Relaxed structures from a DFT study of these cases:
- a single Ru adatom on bare GaN(10-10)
- a 2-atom Ru cluster on bare GaN(10-10)
- a 3-atom Ru cluster on bare GaN(10-10)
- a 4-atom Ru cluster on bare GaN(10-10)
- a 5-atom Ru cluster on bare GaN(10-10)
- a 6-atom Ru cluster on bare GaN(10-10)

They can include metastable forms and reference structures, such as a clean host or a free molecule. Learned potentials proposed many of the starting structures, and made any amorphous part.

A slab (Ga48N48Ru5, net moment 2 μB), relaxed in r2SCAN+rVV10 with the first 48 atoms held:
101
Lattice="10.8451 0 0 -4.9375 9.0948 0 0 0 27.6" pbc="T T F"
N 8.517 0.959 2
N 0.464 2.475 2
N 3.256 3.991 2
N 6.048 5.507 2
N -2.005 7.022 2
N 0.787 8.538 2
Ga 1.319 0.9 2.248
Ga 4.111 2.416 2.248
Ga 6.903 3.932 2.248
Ga -1.15 5.448 2.248
Ga 1.642 6.964 2.248
Ga 4.434 8.479 2.248
Ga 6.825 0.746 2.797
Ga -1.228 2.262 2.797
Ga 1.564 3.778 2.797
Ga 4.356 5.293 2.797
Ga -3.697 6.809 2.797
Ga -0.904 8.325 2.797
N 3.105 0.939 2.882
N 5.898 2.455 2.882
N -2.156 3.97 2.882
N 0.637 5.486 2.882
N 3.429 7.002 2.882
N -4.624 8.518 2.882
N 7.118 0.207 4.729
N -0.935 1.723 4.729
N 1.857 3.238 4.729
N 4.649 4.754 4.729
N -3.404 6.27 4.729
N -0.612 7.786 4.729
Ga -0.011 0.02 4.779
Ga 2.781 1.536 4.779
Ga 5.573 3.052 4.779
Ga -2.48 4.567 4.779
Ga 0.312 6.083 4.779
Ga 3.105 7.599 4.779
N 1.699 0.199 5.649
Ga 8.215 1.514 5.622
N 4.491 1.715 5.649
Ga 0.162 3.03 5.622
N 7.284 3.231 5.649
Ga 2.955 4.546 5.622
N -0.77 4.747 5.649
Ga 5.747 6.062 5.622
N 2.023 6.263 5.649
Ga -2.306 7.578 5.622
N 4.815 7.778 5.649
Ga 0.486 9.093 5.622
N 8.531 0.962 7.442
N 0.777 8.528 7.442
Ga 1.402 0.757 7.521
Ga 4.186 2.275 7.514
N 0.472 2.476 7.478
Ga 6.981 3.792 7.514
N 3.258 3.988 7.489
Ga -1.076 5.3 7.521
N 6.049 5.504 7.489
Ga 1.718 6.824 7.502
N -2.01 7.016 7.478
Ga 4.511 8.34 7.502
Ga 6.795 0.801 8.281
Ga 9.593 2.292 8.347
Ga -0.917 8.361 8.347
N 3.097 0.977 8.437
N 5.869 2.506 8.429
Ga 1.557 3.792 8.368
N 8.662 3.999 8.437
Ga 4.355 5.296 8.369
N 0.641 5.503 8.418
Ga -3.705 6.823 8.368
N 3.432 6.997 8.407
N 6.205 8.523 8.418
N 7.13 0.184 10.014
N -0.889 1.702 10.172
N -0.62 7.737 10.172
Ga 0.041 0.022 10.311
N 1.89 3.229 10.295
N 4.657 4.739 10.315
Ga 0.282 6.041 10.311
N 7.431 6.237 10.295
Ga 3.097 7.613 10.255
Ga 2.845 1.496 10.39
Ga 5.62 2.966 10.384
Ga 8.364 4.492 10.39
Ga 0.075 3.147 10.9
Ga -2.356 7.714 10.9
Ga 8.221 1.427 11.008
Ga 2.867 4.708 10.953
Ga 5.658 6.224 10.953
Ga 0.556 9.041 11.008
N 1.71 0.194 11.156
N 4.539 1.652 11.243
N 7.311 3.156 11.243
N -0.771 4.734 11.156
N 1.986 6.324 11.236
N 4.783 7.843 11.236
Ru 1.717 7.815 12.892
Ru 3.679 8.881 12.892
Ru 5.347 0.917 13.226
Ru 7.487 2.078 13.226
Ru 7.027 0.375 14.845

A slab (Ga48N48Ru5, net moment 2 μB), relaxed in PBEsol with the first 48 atoms held:
101
Lattice="10.8451 0 0 -4.9375 9.0948 0 0 0 27.6" pbc="T T F"
N 8.517 0.959 2
N 0.464 2.475 2
N 3.256 3.991 2
N 6.048 5.507 2
N -2.005 7.022 2
N 0.787 8.538 2
Ga 1.319 0.9 2.248
Ga 4.111 2.416 2.248
Ga 6.903 3.932 2.248
Ga -1.15 5.448 2.248
Ga 1.642 6.964 2.248
Ga 4.434 8.479 2.248
Ga 6.825 0.746 2.797
Ga -1.228 2.262 2.797
Ga 1.564 3.778 2.797
Ga 4.356 5.293 2.797
Ga -3.697 6.809 2.797
Ga -0.904 8.325 2.797
N 3.105 0.939 2.882
N 5.898 2.455 2.882
N -2.156 3.97 2.882
N 0.637 5.486 2.882
N 3.429 7.002 2.882
N -4.624 8.518 2.882
N 7.118 0.207 4.729
N -0.935 1.723 4.729
N 1.857 3.238 4.729
N 4.649 4.754 4.729
N -3.404 6.27 4.729
N -0.612 7.786 4.729
Ga -0.011 0.02 4.779
Ga 2.781 1.536 4.779
Ga 5.573 3.052 4.779
Ga -2.48 4.567 4.779
Ga 0.312 6.083 4.779
Ga 3.105 7.599 4.779
N 1.699 0.199 5.649
Ga 8.215 1.514 5.622
N 4.491 1.715 5.649
Ga 0.162 3.03 5.622
N 7.284 3.231 5.649
Ga 2.955 4.546 5.622
N -0.77 4.747 5.649
Ga 5.747 6.062 5.622
N 2.023 6.263 5.649
Ga -2.306 7.578 5.622
N 4.815 7.778 5.649
Ga 0.486 9.093 5.622
Ga 1.371 0.763 7.474
N 8.51 0.965 7.513
Ga 4.198 2.297 7.474
N 0.457 2.477 7.48
Ga 6.987 3.8 7.51
N 3.258 3.998 7.48
Ga -1.078 5.306 7.511
N 6.047 5.516 7.513
Ga 1.722 6.825 7.511
N -2.011 7.017 7.474
Ga 4.499 8.337 7.51
N 0.795 8.54 7.474
N 3.104 0.942 8.308
Ga 6.795 0.744 8.415
Ga -1.233 2.31 8.401
N 5.882 2.472 8.406
Ga 1.537 3.828 8.374
N -2.175 4.006 8.43
Ga 4.319 5.324 8.401
N 0.62 5.517 8.388
Ga -3.679 6.833 8.415
N 3.41 7.038 8.43
Ga -0.904 8.323 8.365
N -4.63 8.54 8.406
Ga 2.762 1.571 10.07
N 1.86 3.233 10.187
N -0.583 7.732 10.176
N 7.085 0.154 10.332
N -0.922 1.715 10.287
Ga 5.655 3.1 10.255
N 4.649 4.739 10.287
Ga 0.358 5.999 10.314
N -3.341 6.269 10.332
Ga 5.812 9.073 10.255
Ga -2.425 4.524 10.373
Ga 3.112 7.53 10.373
Ga 8.129 1.632 10.899
Ga 5.695 6.199 10.899
N 1.71 0.189 10.978
N 4.495 1.7 10.978
Ga 0.185 3.091 11.216
N 7.281 3.224 11.18
Ga 2.892 4.56 11.216
N -0.741 4.726 11.164
N 2.025 6.228 11.164
Ga -2.179 7.555 11.227
N 4.822 7.776 11.18
Ga 0.436 8.974 11.227
Ru 1.963 0.601 12.78
Ru 4.011 1.713 12.78
Ru -1.008 8.515 13.424
Ru 0.982 2.468 13.568
Ru 2.979 3.552 13.568

A slab (Ga48N48Ru5, net moment 2 μB), relaxed in rev-vdW-DF2 with the first 48 atoms held:
101
Lattice="10.8451 0 0 -4.9375 9.0948 0 0 0 27.6" pbc="T T F"
N 8.517 0.959 2
N 0.464 2.475 2
N 3.256 3.991 2
N 6.048 5.507 2
N -2.005 7.022 2
N 0.787 8.538 2
Ga 1.319 0.9 2.248
Ga 4.111 2.416 2.248
Ga 6.903 3.932 2.248
Ga -1.15 5.448 2.248
Ga 1.642 6.964 2.248
Ga 4.434 8.479 2.248
Ga 6.825 0.746 2.797
Ga -1.228 2.262 2.797
Ga 1.564 3.778 2.797
Ga 4.356 5.293 2.797
Ga -3.697 6.809 2.797
Ga -0.904 8.325 2.797
N 3.105 0.939 2.882
N 5.898 2.455 2.882
N -2.156 3.97 2.882
N 0.637 5.486 2.882
N 3.429 7.002 2.882
N -4.624 8.518 2.882
N 7.118 0.207 4.729
N -0.935 1.723 4.729
N 1.857 3.238 4.729
N 4.649 4.754 4.729
N -3.404 6.27 4.729
N -0.612 7.786 4.729
Ga -0.011 0.02 4.779
Ga 2.781 1.536 4.779
Ga 5.573 3.052 4.779
Ga -2.48 4.567 4.779
Ga 0.312 6.083 4.779
Ga 3.105 7.599 4.779
N 1.699 0.199 5.649
Ga 8.215 1.514 5.622
N 4.491 1.715 5.649
Ga 0.162 3.03 5.622
N 7.284 3.231 5.649
Ga 2.955 4.546 5.622
N -0.77 4.747 5.649
Ga 5.747 6.062 5.622
N 2.023 6.263 5.649
Ga -2.306 7.578 5.622
N 4.815 7.778 5.649
Ga 0.486 9.093 5.622
Ga 1.373 0.759 7.492
N 8.51 0.966 7.527
Ga 4.199 2.293 7.492
N 0.457 2.478 7.495
Ga 6.988 3.796 7.529
N 3.257 3.998 7.495
Ga -1.077 5.301 7.529
N 6.046 5.516 7.527
Ga 1.725 6.822 7.529
N -2.011 7.018 7.488
Ga 4.502 8.334 7.529
N 0.795 8.541 7.488
N 3.103 0.943 8.345
Ga 6.798 0.741 8.446
Ga -1.232 2.305 8.434
N 5.881 2.472 8.445
Ga 1.541 3.821 8.411
Ga 4.322 5.32 8.434
N 0.62 5.516 8.423
Ga -3.678 6.829 8.447
Ga -0.901 8.319 8.399
N -4.63 8.541 8.445
N 8.669 4.005 8.468
N 3.411 7.038 8.467
Ga 2.767 1.562 10.121
N 1.86 3.233 10.241
N -0.585 7.737 10.222
N -0.921 1.717 10.334
Ga 5.651 3.091 10.31
N 4.646 4.739 10.334
Ga 5.821 9.072 10.31
N 7.088 0.156 10.375
Ga -2.427 4.52 10.426
Ga 0.358 6 10.36
N -3.345 6.268 10.375
Ga 3.116 7.53 10.426
Ga 8.134 1.625 10.987
Ga 5.698 6.191 10.987
N 1.717 0.19 11.06
N 4.489 1.695 11.06
N -0.746 4.737 11.237
N 2.019 6.238 11.237
Ga 0.184 3.09 11.29
N 7.275 3.225 11.259
Ga 2.893 4.561 11.291
Ga -2.173 7.538 11.3
N 4.824 7.783 11.259
Ga 0.447 8.96 11.3
Ru 1.958 0.59 12.88
Ru 4.023 1.711 12.88
Ru -0.991 8.484 13.516
Ru 0.968 2.473 13.666
Ru 2.983 3.567 13.666

A slab (Ga48N48Ru5, net moment 0.3 μB), relaxed in PBEsol with the first 48 atoms held:
101
Lattice="10.8451 0 0 -4.9375 9.0948 0 0 0 27.6" pbc="T T F"
N 8.517 0.959 2
N 0.464 2.475 2
N 3.256 3.991 2
N 6.048 5.507 2
N -2.005 7.022 2
N 0.787 8.538 2
Ga 1.319 0.9 2.248
Ga 4.111 2.416 2.248
Ga 6.903 3.932 2.248
Ga -1.15 5.448 2.248
Ga 1.642 6.964 2.248
Ga 4.434 8.479 2.248
Ga 6.825 0.746 2.797
Ga -1.228 2.262 2.797
Ga 1.564 3.778 2.797
Ga 4.356 5.293 2.797
Ga -3.697 6.809 2.797
Ga -0.904 8.325 2.797
N 3.105 0.939 2.882
N 5.898 2.455 2.882
N -2.156 3.97 2.882
N 0.637 5.486 2.882
N 3.429 7.002 2.882
N -4.624 8.518 2.882
N 7.118 0.207 4.729
N -0.935 1.723 4.729
N 1.857 3.238 4.729
N 4.649 4.754 4.729
N -3.404 6.27 4.729
N -0.612 7.786 4.729
Ga -0.011 0.02 4.779
Ga 2.781 1.536 4.779
Ga 5.573 3.052 4.779
Ga -2.48 4.567 4.779
Ga 0.312 6.083 4.779
Ga 3.105 7.599 4.779
N 1.699 0.199 5.649
Ga 8.215 1.514 5.622
N 4.491 1.715 5.649
Ga 0.162 3.03 5.622
N 7.284 3.231 5.649
Ga 2.955 4.546 5.622
N -0.77 4.747 5.649
Ga 5.747 6.062 5.622
N 2.023 6.263 5.649
Ga -2.306 7.578 5.622
N 4.815 7.778 5.649
Ga 0.486 9.093 5.622
N 8.534 0.963 7.445
N 0.775 8.526 7.445
Ga 1.403 0.756 7.525
Ga 4.187 2.276 7.519
N 0.475 2.476 7.483
Ga 6.979 3.792 7.519
N 3.26 3.99 7.495
Ga -1.075 5.298 7.525
N 6.047 5.503 7.494
Ga 1.721 6.822 7.507
N -2.012 7.014 7.483
Ga 4.51 8.336 7.507
Ga 6.793 0.806 8.268
Ga 9.596 2.293 8.348
Ga -0.919 8.36 8.348
Ga 1.562 3.793 8.375
Ga 4.356 5.295 8.385
N 0.642 5.504 8.434
Ga 7.137 6.819 8.375
N 3.431 6.997 8.429
N 6.203 8.523 8.434
N 3.098 0.978 8.452
N 5.868 2.51 8.451
N 8.661 3.998 8.452
N 7.129 0.186 10.003
N -0.887 1.703 10.183
N -0.622 7.735 10.184
Ga 0.047 0.023 10.324
N 1.897 3.23 10.306
N 4.658 4.737 10.34
Ga 0.278 6.036 10.324
N 7.426 6.232 10.307
Ga 3.095 7.617 10.282
Ga 2.851 1.497 10.405
Ga 5.621 2.963 10.419
Ga 8.36 4.488 10.406
Ga 0.08 3.158 10.89
Ga -2.369 7.716 10.89
Ga 8.21 1.442 10.978
Ga 2.867 4.71 10.98
Ga 5.657 6.224 10.98
Ga 0.549 9.059 10.979
N 1.711 0.198 11.187
N -0.775 4.736 11.187
N 4.534 1.65 11.296
N 7.315 3.159 11.296
N 1.978 6.329 11.283
N 4.784 7.851 11.283
Ru 1.714 7.792 12.876
Ru 3.701 8.87 12.877
Ru 5.513 0.814 13.221
Ru 7.483 1.883 13.221
Ru 7.196 0.064 14.851

A slab (Ga48N48Ru5, net moment 0.5 μB), relaxed in rev-vdW-DF2 with the first 48 atoms held:
101
Lattice="10.8451 0 0 -4.9375 9.0948 0 0 0 27.6" pbc="T T F"
N 8.517 0.959 2
N 0.464 2.475 2
N 3.256 3.991 2
N 6.048 5.507 2
N -2.005 7.022 2
N 0.787 8.538 2
Ga 1.319 0.9 2.248
Ga 4.111 2.416 2.248
Ga 6.903 3.932 2.248
Ga -1.15 5.448 2.248
Ga 1.642 6.964 2.248
Ga 4.434 8.479 2.248
Ga 6.825 0.746 2.797
Ga -1.228 2.262 2.797
Ga 1.564 3.778 2.797
Ga 4.356 5.293 2.797
Ga -3.697 6.809 2.797
Ga -0.904 8.325 2.797
N 3.105 0.939 2.882
N 5.898 2.455 2.882
N -2.156 3.97 2.882
N 0.637 5.486 2.882
N 3.429 7.002 2.882
N -4.624 8.518 2.882
N 7.118 0.207 4.729
N -0.935 1.723 4.729
N 1.857 3.238 4.729
N 4.649 4.754 4.729
N -3.404 6.27 4.729
N -0.612 7.786 4.729
Ga -0.011 0.02 4.779
Ga 2.781 1.536 4.779
Ga 5.573 3.052 4.779
Ga -2.48 4.567 4.779
Ga 0.312 6.083 4.779
Ga 3.105 7.599 4.779
N 1.699 0.199 5.649
Ga 8.215 1.514 5.622
N 4.491 1.715 5.649
Ga 0.162 3.03 5.622
N 7.284 3.231 5.649
Ga 2.955 4.546 5.622
N -0.77 4.747 5.649
Ga 5.747 6.062 5.622
N 2.023 6.263 5.649
Ga -2.306 7.578 5.622
N 4.815 7.778 5.649
Ga 0.486 9.093 5.622
Ga 1.405 0.754 7.542
N 8.532 0.965 7.464
Ga 4.188 2.272 7.537
N 0.475 2.478 7.5
Ga 6.982 3.789 7.537
N 3.26 3.99 7.51
Ga -1.075 5.296 7.543
N 6.047 5.503 7.51
Ga 1.719 6.817 7.521
N -2.014 7.015 7.5
Ga 4.515 8.335 7.521
N 0.774 8.528 7.464
Ga 6.796 0.799 8.31
Ga -1.244 2.292 8.382
Ga 1.567 3.789 8.414
Ga 4.359 5.288 8.421
Ga 7.137 6.813 8.414
Ga -0.921 8.355 8.382
N 3.097 0.979 8.494
N 5.868 2.508 8.489
N 8.661 3.999 8.494
N 0.641 5.503 8.472
N 3.432 6.995 8.452
N 6.204 8.523 8.472
N 7.132 0.18 10.063
N -0.883 1.704 10.23
N -0.625 7.732 10.23
Ga 3.105 7.599 10.301
Ga 0.051 0.016 10.372
N 1.898 3.234 10.361
N 4.654 4.745 10.39
Ga 0.282 6.029 10.372
N 7.422 6.233 10.361
Ga 2.848 1.496 10.462
Ga 5.616 2.972 10.463
Ga 8.362 4.489 10.461
Ga 8.225 1.431 11.044
Ga 0.087 3.147 10.991
Ga -2.363 7.705 10.991
Ga 0.551 9.04 11.044
Ga 2.876 4.695 11.106
Ga 5.664 6.209 11.106
N 1.708 0.2 11.271
N -0.775 4.74 11.271
N 4.538 1.657 11.366
N 7.307 3.16 11.366
N 1.979 6.346 11.352
N 4.768 7.86 11.352
Ru 1.709 7.788 12.975
Ru 3.707 8.873 12.975
Ru 5.442 0.834 13.277
Ru 7.505 1.954 13.277
Ru 7.121 0.201 14.933

A slab (Ga48N48Ru6, net moment 2 μB), relaxed in r2SCAN+rVV10 with the first 48 atoms held:
102
Lattice="10.8451 0 0 -4.9375 9.0948 0 0 0 27.6" pbc="T T F"
N 8.517 0.959 2
N 0.464 2.475 2
N 3.256 3.991 2
N 6.048 5.507 2
N -2.005 7.022 2
N 0.787 8.538 2
Ga 1.319 0.9 2.248
Ga 4.111 2.416 2.248
Ga 6.903 3.932 2.248
Ga -1.15 5.448 2.248
Ga 1.642 6.964 2.248
Ga 4.434 8.479 2.248
Ga 6.825 0.746 2.797
Ga -1.228 2.262 2.797
Ga 1.564 3.778 2.797
Ga 4.356 5.293 2.797
Ga -3.697 6.809 2.797
Ga -0.904 8.325 2.797
N 3.105 0.939 2.882
N 5.898 2.455 2.882
N -2.156 3.97 2.882
N 0.637 5.486 2.882
N 3.429 7.002 2.882
N -4.624 8.518 2.882
N 7.118 0.207 4.729
N -0.935 1.723 4.729
N 1.857 3.238 4.729
N 4.649 4.754 4.729
N -3.404 6.27 4.729
N -0.612 7.786 4.729
Ga -0.011 0.02 4.779
Ga 2.781 1.536 4.779
Ga 5.573 3.052 4.779
Ga -2.48 4.567 4.779
Ga 0.312 6.083 4.779
Ga 3.105 7.599 4.779
N 1.699 0.199 5.649
Ga 8.215 1.514 5.622
N 4.491 1.715 5.649
Ga 0.162 3.03 5.622
N 7.284 3.231 5.649
Ga 2.955 4.546 5.622
N -0.77 4.747 5.649
Ga 5.747 6.062 5.622
N 2.023 6.263 5.649
Ga -2.306 7.578 5.622
N 4.815 7.778 5.649
Ga 0.486 9.093 5.622
Ga 1.396 0.769 7.5
N 8.512 0.954 7.465
Ga 4.175 2.27 7.515
N 0.47 2.477 7.465
Ga 6.952 3.793 7.469
N 3.256 3.997 7.501
Ga -1.061 5.33 7.47
N 6.045 5.513 7.478
Ga 1.729 6.832 7.512
N -2.008 7.028 7.478
Ga 4.504 8.344 7.5
N 0.781 8.543 7.502
N 8.681 3.983 8.283
Ga 6.837 0.77 8.395
N 3.073 0.957 8.443
Ga 9.608 2.275 8.359
N 5.887 2.476 8.403
Ga 1.54 3.78 8.393
Ga 4.364 5.331 8.4
N 0.625 5.506 8.399
Ga -3.716 6.847 8.388
N 3.43 7.038 8.438
Ga -0.941 8.34 8.403
N -4.638 8.544 8.395
Ga 8.348 4.593 10.054
N -0.911 1.68 10.151
N -3.41 6.286 10.205
N 7.167 0.188 10.278
Ga 5.54 3.019 10.271
N 1.849 3.187 10.279
N 4.665 4.754 10.278
Ga 0.36 6.099 10.263
Ga 3.131 7.547 10.345
N -0.619 7.773 10.279
Ga -4.907 9.053 10.255
Ga 2.81 1.479 10.355
Ga 5.378 0.123 10.892
Ga 2.878 4.653 10.889
N 7.34 3.228 10.971
N -0.799 4.704 10.957
Ga 8.298 1.512 11.205
N 4.512 1.707 11.158
Ga 0.114 2.979 11.182
N 2.018 6.242 11.153
N 1.716 0.139 11.29
Ga 5.841 5.968 11.33
N 4.856 7.732 11.268
Ga -2.271 7.438 11.35
Ru 7.409 4.044 12.748
Ru -1.481 5.095 12.75
Ru 0.704 0.969 12.876
Ru 4.711 8.989 12.877
Ru 8.482 2.008 13.713
Ru -0.412 3.016 13.733

A slab (Ga48N48Ru6, net moment 2 μB), relaxed in r2SCAN+rVV10 with the first 48 atoms held:
102
Lattice="10.8451 0 0 -4.9375 9.0948 0 0 0 27.6" pbc="T T F"
N 8.517 0.959 2
N 0.464 2.475 2
N 3.256 3.991 2
N 6.048 5.507 2
N -2.005 7.022 2
N 0.787 8.538 2
Ga 1.319 0.9 2.248
Ga 4.111 2.416 2.248
Ga 6.903 3.932 2.248
Ga -1.15 5.448 2.248
Ga 1.642 6.964 2.248
Ga 4.434 8.479 2.248
Ga 6.825 0.746 2.797
Ga -1.228 2.262 2.797
Ga 1.564 3.778 2.797
Ga 4.356 5.293 2.797
Ga -3.697 6.809 2.797
Ga -0.904 8.325 2.797
N 3.105 0.939 2.882
N 5.898 2.455 2.882
N -2.156 3.97 2.882
N 0.637 5.486 2.882
N 3.429 7.002 2.882
N -4.624 8.518 2.882
N 7.118 0.207 4.729
N -0.935 1.723 4.729
N 1.857 3.238 4.729
N 4.649 4.754 4.729
N -3.404 6.27 4.729
N -0.612 7.786 4.729
Ga -0.011 0.02 4.779
Ga 2.781 1.536 4.779
Ga 5.573 3.052 4.779
Ga -2.48 4.567 4.779
Ga 0.312 6.083 4.779
Ga 3.105 7.599 4.779
N 1.699 0.199 5.649
Ga 8.215 1.514 5.622
N 4.491 1.715 5.649
Ga 0.162 3.03 5.622
N 7.284 3.231 5.649
Ga 2.955 4.546 5.622
N -0.77 4.747 5.649
Ga 5.747 6.062 5.622
N 2.023 6.263 5.649
Ga -2.306 7.578 5.622
N 4.815 7.778 5.649
Ga 0.486 9.093 5.622
Ga 1.383 0.756 7.513
N 8.524 0.961 7.464
Ga 4.162 2.277 7.471
N 0.464 2.482 7.501
Ga 6.992 3.814 7.471
N 3.254 3.997 7.478
Ga -1.064 5.315 7.513
N 6.044 5.512 7.478
Ga 1.71 6.828 7.498
N -2.011 7.027 7.501
Ga 4.51 8.348 7.498
N 0.782 8.533 7.464
N 5.891 2.467 8.285
Ga 6.817 0.76 8.356
N 3.095 0.96 8.401
Ga 9.591 2.266 8.39
Ga 1.571 3.816 8.399
N -2.168 3.991 8.401
Ga 4.336 5.331 8.388
N 0.638 5.523 8.437
Ga 7.112 6.824 8.399
N 3.415 7.027 8.39
Ga -0.894 8.35 8.39
N 6.189 8.536 8.437
N 7.144 0.158 10.144
Ga 5.559 3.078 10.06
N 4.639 4.773 10.207
Ga 3.139 7.537 10.246
Ga 2.75 1.508 10.27
N 9.9 1.671 10.272
N 1.869 3.242 10.277
Ga -2.439 4.579 10.27
Ga 0.334 6.03 10.343
N 7.432 6.261 10.277
N -0.563 7.766 10.271
Ga -4.916 9.068 10.343
Ga 0.08 3.138 10.887
Ga -2.352 7.706 10.887
N 4.544 1.721 10.966
N 7.25 3.19 10.966
N 1.719 0.195 11.155
Ga 8.173 1.441 11.185
N -0.776 4.728 11.155
Ga 0.57 9.089 11.185
Ga 3.055 4.436 11.343
Ga 5.784 5.918 11.342
N 2.064 6.221 11.265
N 4.828 7.72 11.265
Ru 4.594 2.53 12.751
Ru 6.546 3.589 12.752
Ru 1.956 7.386 12.902
Ru 3.907 8.449 12.901
Ru 5.725 0.45 13.619
Ru 7.668 1.504 13.62

A slab (Ga48N48Ru6, net moment 2 μB), relaxed in r2SCAN+rVV10 with the first 48 atoms held:
102
Lattice="10.8451 0 0 -4.9375 9.0948 0 0 0 27.6" pbc="T T F"
N 8.517 0.959 2
N 0.464 2.475 2
N 3.256 3.991 2
N 6.048 5.507 2
N -2.005 7.022 2
N 0.787 8.538 2
Ga 1.319 0.9 2.248
Ga 4.111 2.416 2.248
Ga 6.903 3.932 2.248
Ga -1.15 5.448 2.248
Ga 1.642 6.964 2.248
Ga 4.434 8.479 2.248
Ga 6.825 0.746 2.797
Ga -1.228 2.262 2.797
Ga 1.564 3.778 2.797
Ga 4.356 5.293 2.797
Ga -3.697 6.809 2.797
Ga -0.904 8.325 2.797
N 3.105 0.939 2.882
N 5.898 2.455 2.882
N -2.156 3.97 2.882
N 0.637 5.486 2.882
N 3.429 7.002 2.882
N -4.624 8.518 2.882
N 7.118 0.207 4.729
N -0.935 1.723 4.729
N 1.857 3.238 4.729
N 4.649 4.754 4.729
N -3.404 6.27 4.729
N -0.612 7.786 4.729
Ga -0.011 0.02 4.779
Ga 2.781 1.536 4.779
Ga 5.573 3.052 4.779
Ga -2.48 4.567 4.779
Ga 0.312 6.083 4.779
Ga 3.105 7.599 4.779
N 1.699 0.199 5.649
Ga 8.215 1.514 5.622
N 4.491 1.715 5.649
Ga 0.162 3.03 5.622
N 7.284 3.231 5.649
Ga 2.955 4.546 5.622
N -0.77 4.747 5.649
Ga 5.747 6.062 5.622
N 2.023 6.263 5.649
Ga -2.306 7.578 5.622
N 4.815 7.778 5.649
Ga 0.486 9.093 5.622
Ga 1.393 0.763 7.504
N 8.51 0.961 7.493
Ga 4.188 2.28 7.502
N 0.455 2.466 7.452
Ga 6.977 3.782 7.517
N 3.265 3.993 7.45
Ga -1.091 5.312 7.487
N 6.049 5.505 7.488
Ga 1.726 6.836 7.488
N -2.004 7.03 7.484
Ga 4.512 8.343 7.516
N 0.791 8.54 7.478
Ga 1.543 3.813 8.316
Ga 6.798 0.757 8.398
N 3.102 0.949 8.403
Ga -1.224 2.29 8.379
N 5.875 2.466 8.425
N -2.162 4.001 8.418
Ga 4.329 5.302 8.376
N 0.614 5.523 8.355
Ga -3.705 6.834 8.361
N 3.409 7.021 8.417
Ga -0.898 8.354 8.379
N -4.624 8.544 8.431
N 1.866 3.223 10.07
N -0.917 1.701 10.241
N 4.674 4.715 10.227
Ga 0.317 6.045 10.203
N 7.104 0.172 10.278
Ga 2.811 1.533 10.258
Ga 5.613 3.004 10.332
Ga 8.377 4.511 10.319
N -3.373 6.251 10.28
Ga 3.138 7.584 10.309
N -0.596 7.775 10.251
Ga 5.888 9.082 10.336
Ga 8.155 1.629 10.888
Ga 5.664 6.171 10.884
Ga -2.348 7.702 10.958
Ga 2.946 4.451 11.134
N -0.722 4.699 11.112
N 2.042 6.175 11.069
Ga 0.255 2.998 11.154
N 7.3 3.217 11.158
N 4.817 7.758 11.156
N 1.695 0.221 11.251
N 4.501 1.703 11.256
Ga 0.49 9.066 11.317
Ru 1.473 1.716 12.839
Ru 3.451 2.743 12.792
Ru 1.592 6.218 12.99
Ru -0.334 5.069 13.059
Ru 2.642 4.458 14.223
Ru 0.648 3.37 14.308

A slab (Ga48N48Ru6, net moment 2 μB), relaxed in PBEsol with the first 48 atoms held:
102
Lattice="10.8451 0 0 -4.9375 9.0948 0 0 0 27.6" pbc="T T F"
N 8.517 0.959 2
N 0.464 2.475 2
N 3.256 3.991 2
N 6.048 5.507 2
N -2.005 7.022 2
N 0.787 8.538 2
Ga 1.319 0.9 2.248
Ga 4.111 2.416 2.248
Ga 6.903 3.932 2.248
Ga -1.15 5.448 2.248
Ga 1.642 6.964 2.248
Ga 4.434 8.479 2.248
Ga 6.825 0.746 2.797
Ga -1.228 2.262 2.797
Ga 1.564 3.778 2.797
Ga 4.356 5.293 2.797
Ga -3.697 6.809 2.797
Ga -0.904 8.325 2.797
N 3.105 0.939 2.882
N 5.898 2.455 2.882
N -2.156 3.97 2.882
N 0.637 5.486 2.882
N 3.429 7.002 2.882
N -4.624 8.518 2.882
N 7.118 0.207 4.729
N -0.935 1.723 4.729
N 1.857 3.238 4.729
N 4.649 4.754 4.729
N -3.404 6.27 4.729
N -0.612 7.786 4.729
Ga -0.011 0.02 4.779
Ga 2.781 1.536 4.779
Ga 5.573 3.052 4.779
Ga -2.48 4.567 4.779
Ga 0.312 6.083 4.779
Ga 3.105 7.599 4.779
N 1.699 0.199 5.649
Ga 8.215 1.514 5.622
N 4.491 1.715 5.649
Ga 0.162 3.03 5.622
N 7.284 3.231 5.649
Ga 2.955 4.546 5.622
N -0.77 4.747 5.649
Ga 5.747 6.062 5.622
N 2.023 6.263 5.649
Ga -2.306 7.578 5.622
N 4.815 7.778 5.649
Ga 0.486 9.093 5.622
Ga 1.382 0.755 7.519
N 8.524 0.961 7.464
Ga 4.162 2.278 7.475
N 0.467 2.484 7.502
Ga 6.991 3.814 7.475
N 3.255 3.999 7.484
Ga -1.063 5.316 7.518
N 6.042 5.512 7.484
Ga 1.712 6.828 7.504
N -2.014 7.025 7.502
Ga 4.51 8.347 7.504
N 0.781 8.533 7.464
N 5.89 2.469 8.296
Ga 6.817 0.76 8.356
N 3.094 0.961 8.408
Ga 9.594 2.267 8.393
Ga 1.573 3.816 8.411
N -2.168 3.992 8.408
Ga 4.337 5.33 8.403
N 0.641 5.524 8.449
Ga 7.111 6.822 8.411
N 3.416 7.026 8.405
Ga -0.897 8.347 8.393
N 6.187 8.535 8.449
N 7.151 0.147 10.14
Ga 5.553 3.088 10.077
N 4.634 4.78 10.233
Ga 2.745 1.508 10.279
N 9.904 1.67 10.27
N 1.872 3.245 10.294
Ga -2.436 4.583 10.278
N 7.428 6.261 10.293
Ga 3.142 7.531 10.27
N -0.565 7.762 10.269
Ga 0.333 6.03 10.357
Ga -4.916 9.068 10.358
Ga 0.077 3.14 10.894
Ga -2.353 7.709 10.894
N 4.545 1.717 10.974
N 7.252 3.189 10.973
N 1.718 0.197 11.174
Ga 8.174 1.44 11.167
N -0.778 4.73 11.174
Ga 0.572 9.084 11.167
N 2.055 6.234 11.314
N 4.822 7.733 11.316
Ga 3.064 4.419 11.386
Ga 5.795 5.899 11.386
Ru 4.644 2.425 12.781
Ru 6.605 3.489 12.781
Ru 1.964 7.379 12.936
Ru 3.906 8.435 12.934
Ru 5.763 0.361 13.577
Ru 7.723 1.421 13.575
